ScHf6N8 (Fm-3m), neutral O interstitial, 30-atom cell
functional: LAK
mean density of states in a window of roughly ±0.4 eV centred on EF: 0.135 states/eV per atom

tetragonal Sr2CaCu2 (P4/mbm, no. 127)
functional: WC
mean density of states in a window of roughly ±0.4 eV centred on EF: 0.631 states/eV per atom

tetragonal Pt2Ge (I4/mmm, no. 139), neutral missing germanium atom (v_Ge), 24-atom cell
functional: DFT (PBEsol)
mean density of states in a window of roughly ±0.4 eV centred on EF: 0.363 states/eV per atom

AlB2-type tantalum diboride (P6/mmm, no. 191), antimony substituting for tantalum (Sb_Ta), 4.17% Sb
functional: HSE06 hybrid DFT
mean density of states in a window of roughly ±0.4 eV centred on EF: 0.262 states/eV per atom